DFT results

HfTe [P-6m2]; r2SCAN; volume: 23.4 Å3/atom
wurtzite-derived Mg2PN3, point defect Mg_i, at the allowed chemical potentials that minimize its formation energy; r²SCAN with HSE06 band edges; formation energy for EF in the middle of the band gap: 5.05 eV
ordered PtTe0.5Se1.5 [C2/m]; r²SCAN+rVV10; theoretical Eg^dir: 0.78 eV; theoretical band gap including spin-orbit coupling: 0.05 eV
Cu2BeSnSe4 [I-4], interstitial H; HSE06; charge-state transition level (+/-) referenced to the VBM: 0.97 eV; charge-state transition level (+/-) under the CBM: 0.23 eV
Bi2BaO4 [C2/m], point defect O_i; r²SCAN+rVV10 with HSE06 band edges (remark: further charges may be stable); emission FWHM at 300 K for hole capture in charge state -1: 0.58 eV
β-Si3N4, C_Si–H_i; PBE0; charge-state transition level (+/-) referenced to the VBM: 3.26 eV; charge-state transition level (-/3-) referenced to the VBM: 4.93 eV
(001)-oriented Ga3Ca5 surface [I4/mcm], terminated by a half layer of Ga over 2 Ca; r2SCAN; surface energy γ: 0.65 J/m^2
(10-1)-oriented TiS3 surface [P21/m], terminated by a half layer of S over Ti, a half layer of S and S, from the bulk band edges; r²SCAN+rVV10; E_vac − E_VBM: 5.37 eV
BiSiTe3 [R-3], interstitial H, in the growth that favours it most; r²SCAN+rVV10 with HSE06 band edges; energy of formation for net charge +1 with the electron chemical potential at the VBM: 1.28 eV; energy of formation for net charge -1 with the electron chemical potential at the VBM: 2.11 eV
LuCuO2 [R-3m], (01-15) surface, ending in half a plane of Cu over LuO2; r2SCAN; surface energy γ: 1.22 J/m^2
(100)-oriented V2SiO4 surface [Pnma], terminated by V over 2 O, from the bulk band edges; r²SCAN+U; E_vac − E_VBM: 3.11 eV
(111)-oriented C surface [Fd-3m], terminated by C over C, from the bulk band edges; HSE06; electron affinity χ: 2.35 eV; vs observed: electron affinity = -1.3 eV (diamond, (111) face, hydrogen-terminated surface)
RbBS3 [P21/c], point defect H_i; DD-RSH-CAM; charge-state transition level (+/-) referenced to the VBM: 1.97 eV; charge-state transition level (+/-) under the CBM: 2.70 eV
CdCuAgSiTe4 [I-4], point defect Li_Cd, at the allowed chemical potentials that minimize its formation energy; r²SCAN+rVV10 with HSE06 band edges; formation energy for EF in the middle of the band gap: -0.06 eV
LuRb2Si4O10F [P21/m], neutral point defect V_F, 2e (0.32, 0.25, 0.75), F-rich environment; r2SCAN; unrelaxed defect formation energy: 6.88 eV; change in total magnetic moment: 1 Bohr magnetons
BN [F-43m], interstitial H; HSE06; net spin moment at charge +1: 0 Bohr magnetons; net spin moment at charge 0: 1 Bohr magnetons; net spin moment at charge -1: 0 Bohr magnetons
Al2GaCu3Se6 [C2], point defect V_Al, lattice site 2a (0 0.5 0), growth environment most favourable for its incorporation; r²SCAN with HSE06 band edges (remark: further charges may be stable); energy of formation for net charge -2 with the electron chemical potential at the VBM: 3.44 eV; energy of formation for net charge -3 with the electron chemical potential at the VBM: 4.29 eV
(100)-oriented CuDyEuS3 surface [Pnma], terminated by S over Dy and S, from the bulk band edges; HSE06 (remark: 4f levels left out); E_vac − E_VBM: 5.33 eV
rhombohedral Sb2Te3 [R-3m], interstitial Fe; r²SCAN+rVV10 with HSE06 band edges (remark: further charges may be stable); number of unpaired electrons per defect of charge +2: 4; number of unpaired electrons per defect of charge +1: 3; number of unpaired electrons per defect of charge 0: 2
zinc-blende InP [F-43m], Cd on In's site next to Zn on In's site; HSE06 (remark: the host may rearrange around Cd_In–Zn_In(0); shallow levels aren't counted); highest stable q: 0 e
Zr7Cu4S16 [R3m], self-localized hole; r2SCAN (remark: no self-trapped carrier was found); trapping energy E_trap: 0.00 eV
V2MgAg2BaO8 [P-3], point defect v_V; HSE06; charge-state transition level (4-/5-) referenced to the VBM: 3.94 eV; charge-state transition level (4-/5-) under the CBM: 0.49 eV
BiB2O4F [P32], point defect O_i; r²SCAN with HSE06 band edges; charge-state transition level (2+/+) referenced to the VBM: 0.69 eV; charge-state transition level (2+/+) under the CBM: 5.26 eV; charge-state transition level (+/0) referenced to the VBM: 1.25 eV; charge-state transition level (+/0) under the CBM: 4.70 eV; charge-state transition level (0/2-) referenced to the VBM: 3.16 eV; charge-state transition level (0/2-) under the CBM: 2.79 eV
PbLi8O6 [R-3], point defect Cr_Li, 18f site, fractional coordinates 0.02, 0.37, 0.88; r²SCAN with HSE06 band edges (remark: further charges may be stable); charge-state transition level (4+/3+) referenced to the VBM: 0.51 eV; charge-state transition level (4+/3+) under the CBM: 3.57 eV; charge-state transition level (3+/2+) referenced to the VBM: 2.45 eV; charge-state transition level (3+/2+) under the CBM: 1.63 eV; charge-state transition level (2+/+) referenced to the VBM: 2.68 eV; charge-state transition level (2+/+) under the CBM: 1.40 eV